Computed values

We ran r²SCAN+rVV10 on rhombohedral CaBaPBr [R3m, #160] and found that its formation energy is -1.80 eV/atom.